Computed values

With r²SCAN, we obtain for interstitial O near the orthorhombic Hf$_{0.5}$Zr$_{0.5}$O$_{2}$(100)/amorphous SiO$_{2}$ interface (0.5 Å into amorphous SiO$_{2}$ from interface 2, bonded to 1 O + 1 Zr at charge 0 and to 1 Hf + 1 Si + 1 Zr at charge -2) (remark: one site in one model; the same calculation in HSE06 missed its lab check) a position of the 0/-2 level above the valence-band top of orthorhombic Hf$_{0.5}$Zr$_{0.5}$O$_{2}$ of 0.87 eV.

With HSE, we obtain for interstitial H near the interface of orthorhombic Hf0.5Zr0.5O2(100) on amorphous Al2O3 (0.2 Å into the orthorhombic Hf0.5Zr0.5O2 from interface 2, bonded to 1 O at charge +1, bonded to 1 Al at charge -1) (remark: one site in one model; its depth differs with its charge; this method missed its lab check) a position of the +1/-1 level above the valence-band top of orthorhombic Hf$_{0.5}$Zr$_{0.5}$O$_{2}$ of 3.77 eV, an adiabatic (+1/-1) trap level below the orthorhombic Hf$_{0.5}$Zr$_{0.5}$O$_{2}$ conduction band of 1.79 eV, an E$_{t}$ − E$_{v}$ (+1/-1), a-Al$_{2}$O$_{3}$ of 3.29 eV and an E$_{CBM}$(a-Al$_{2}$O$_{3}$) − ε(+1/-1) of 2.14 eV.